MnTiO4 (Cmmm) was studied in PBE, where its formation energy equals -2.3 eV/atom.

MoVB4 (P-6m2) was studied in PET-OMat-S (machine-learned potential), where its formation energy equals -0.5 eV/atom.

Cr2Pr2Nd2As5 (P-3m1) was studied in PBE, where its formation energy equals -1.0 eV/atom.

Li7InO4 (Pmmm) was studied in PBEsol, where its formation energy equals -1.4 eV/atom.

Within PW91, PtCo3GeSi3 (R3) (remark: doubtful: it includes the strain energy of another functional's geometry) is found to have a formation energy of -0.4 eV/atom.

Pd2W3Si4 (C2/m) was studied in PBE (remark: doubtful: it includes the strain energy of another functional's geometry), where its formation energy equals 0.0 eV/atom.

Within PBE, W5TaN6 (Cm) is found to have a formation energy of -0.2 eV/atom.

Sn2GeGa (Cm) was studied in MS2 (remark: doubtful: it includes the strain energy of another functional's geometry), where its formation energy equals 0.0 eV/atom.

TiNbRu4Al2 (P4/mmm) was studied in PET-OMat-S (machine-learned potential), where its formation energy equals -0.7 eV/atom.

Within r²SCAN, ordered Ba0.5Sr0.5HfO3 (Fm-3m) is found to have a formation energy of -3.7 eV/atom.

ordered Mo3Al0.5In0.5 (Pm-3) was studied in SevenNet-l3i5 (machine-learned potential), where its formation energy equals -0.1 eV/atom.

ZnPbSe2 (R3m) was studied in LDA, where its formation energy equals -0.5 eV/atom.

ZrSnO3 (P4mm) was studied in LDA (remark: doubtful: it includes the strain energy of another functional's geometry), where its formation energy equals -2.9 eV/atom.

Within PET-OMat-S (machine-learned potential), InScPBr (P4mm) (remark: doubtful: it includes the strain energy of another functional's geometry) is found to have a formation energy of -0.8 eV/atom.

Within PBEsol, WHfO5 (Amm2) is found to have a formation energy of -2.7 eV/atom.

BaCaTi2O6 (P4/mmm) was studied in PBEsol, where its formation energy equals -3.2 eV/atom.